Computed values

Formula; System; Functional; Remark; Mean energy of the minority-spin W d level in the conduction band (above the valence band edge) [eV]; Bottom of the minority-spin W d level in the conduction band (above the valence band edge) [eV]; Top of the minority-spin W d level in the conduction band (above the valence band edge) [eV]; Occupied fraction of the W d-derived minority-spin level inside the conduction band [%]; Share on W of the minority-spin W d level in the conduction band [%]
SnO2 (P42/mnm) with W on 4.17% of the Sn sites (1.1×10²¹ cm⁻³); periodic array of neutral dopants, at the undoped r2SCAN lattice, no spin-orbit coupling; TASK on r²SCAN geometries; "not checked against measurements; dopant states pin the Fermi level, so the carrier count is an estimate"; 5.15; 4.62; 5.55; 0.0; 59
InGaZnO4 (R3m) with W on 6.25% of the In sites (7.7×10²⁰ cm⁻³); crystal with Ga and Zn in separate layers, periodic array of neutral dopants, at the undoped r2SCAN lattice, site symmetry 3m, no spin-orbit coupling; DFT (r2SCAN); "not checked against measurements; dopant states pin the Fermi level, so the carrier count is an estimate"; 4.49; 4.15; 4.87; 0.0; 52
In2O3 (Ia-3) with W on 3.12% of the In sites (9.5×10²⁰ cm⁻³); periodic array of neutral dopants, site beside 6 O, at the undoped r2SCAN lattice, site symmetry 2, no spin-orbit coupling; TASK on r²SCAN geometries; "not checked against measurements; another form is close in energy, and other methods may prefer it"; 5.78; 5.28; 6.35; 0.0; 49
beta-Ga2O3 (C2/m) containing 3.2×10²¹ tungsten atoms per cubic centimeter in place of 8.33% of its gallium atoms; periodic array of neutral dopants, site beside 6 O, at the undoped r2SCAN lattice, site symmetry m, no spin-orbit coupling; HSE06 on r²SCAN geometries; not checked against measurements; 7.47; 7.06; 7.90; 0.0; 63